DFT results

Q: What does r²SCAN give for Sc₃Pd₂Ga₇ in Cmmm, No. 65?
A: The lightness (L*) is 80, the CIELAB a* is 0.00, the CIE 1976 b* coordinate is 2 and the chroma (C*ab) is 2.